Simulation summary

| compound | symmetry | case | method | remark | result |
|---|---|---|---|---|---|
| C7H9NO2Se | P1 | +2.4% uniaxial strain along [001], other dimensions held | HSE06+D3 | doubtful: a control may not isolate what it is meant to, or may not be quite as described | theoretical minimum direct energy gap 5.222 eV; strain-induced change in total energy 0.261 meV/atom; uniaxial stress (tension positive) 0.815 GPa |
| HfMoSn2Se8 | C2/m | - | r2SCAN+rVV10 | - | ΔE$_{f}$ -0.7 eV per atom |